{"compound": "AsMn2NaSe", "space_group": "P3m1", "method": "r2SCAN", "total magnetic moment per atom [Bohr magnetons per atom]": 0.00}
{"compound": "Cd3(AsO4)2 (cadmium arsenate)", "space_group": "R-3m", "method": "r2SCAN", "formation energy [eV atom⁻¹]": -1.38, "experiment": "Cd3(AsO4)2 (phase not stated): formation enthalpy = -1934.3 kJ/mol (298.15 K)"}
{"compound": "AlCoH5Na", "space_group": "P4/nmm", "method": "r2SCAN", "volume per atom [A^3/atom]": 8.0}
{"compound": "RbLiMoO4 (rubidium lithium molybdate)", "space_group": "Cc", "method": "r2SCAN", "total magnetic moment per atom [Bohr magnetons per atom]": 0.00}